First-principles data

Within DFT (r2SCAN), the (2 0 1) face of ordered MgTe0.75Se0.25 (P-4m2) is found to have a surface energy γ of 0.5 J/m².
Within DFT (r2SCAN), the (1 0 3) face of RuSi3Th (I4mm) is found to have a surface energy γ of 1.7 J/m².
Within DFT-PBEsol, the (010) surface of NdRhIn2 (Cmcm) is found to have a surface energy γ of 1.0 J/m².
Within DFT (r2SCAN), the (4-1-32) face of skutterudite Co2Se3Sn3 (no spin) is found to have a surface energy γ of 0.9 J/m².
Within DFT (r2SCAN), the (110) surface of Rb2LiSbCl6 (Fm-3m) is found to have a surface energy γ of 0.2 J/m².
The (0 2 1) face of AgPS3 (C2/m) was studied in r2SCAN+rVV10 (remark: perhaps lowered by a distortion), where its surface energy γ equals 0.3 J/m².
Within r2SCAN+rVV10, the (0 0 1) face of CdGeIn2N4 (I-42m) (remark: may be polar) is found to have a surface energy γ of 1.7 J/m².
The (1 0 2) face of chalcopyrite As2MgSn was studied in DFT (r2SCAN), where its surface energy γ equals 0.7 J/m².
Within DFT (r2SCAN), the (10-12) face of LiMnO4·3H2O (P63mc) (no spin) is found to have a surface energy γ of 0.2 J/m².
The (10-14) surface of LaMg2Ni9 (R-3m) was studied in DFT (r2SCAN), where its surface energy γ equals 1.8 J/m².
The (0 1 0) face of In4LaNi (Cmcm) (no spin) was studied in DFT (r2SCAN), where its surface energy γ equals 0.9 J/m².
Within r2SCAN+rVV10, the (11-20) face of SbScTe3 (R3m) is found to have a surface energy γ of 0.6 J/m².